Calculated properties

crystal & symmetry & system & method & result \\
\hline
hexagonal V2Ba3O3S4 & P6_3, #173 & - & DFT (r2SCAN) & electronic DOS in a window of about ±0.4 eV centered on the Fermi energy 0.172 states/eV per atom; spin polarization near E_F 99.39 %; maximum site-projected spin moment 1.863 μ_B \\
tetragonal ZrO2 & - & shear strain of +2.25% between the [100] and [001] directions & hybrid DFT (HSE06) & average electron effective mass 0.79 m_e \\
monoclinic Sn2In3PdAg2Cu4 & Pm, #6 & uniaxial strain ∥ [001]: +1% & DFT (r2SCAN) & maximum distance from Sn to its first-shell neighbors 3.283 Å; average transverse strain -0.392 % \\
V2Si & I4/mcm & on the lattice of Ta2Si & SG4 & electronic DOS in a window of about ±0.2 eV centered on the Fermi energy 1.207 states/eV per atom \\